Within ωB97M-V//r2SCAN+rVV10, the reaction O-H* + InMe2(OiPr) → O-InMe(OiPr)* + CH4 (first ligand exchange) on hydroxylated In2O3 (bixbyite) (111), 3.4 bridging OH/nm^2 (1.78 nm² surface cell) (remark: r2SCAN+rVV10 missed its lab check on barriers) is found to have a barrier height referenced to the adsorbed state of 1.80 eV, a relative energy of the transition state (zero = separated reactants) of -1.03 eV and an E_a,rev (from adsorbed products) of 1.54 eV.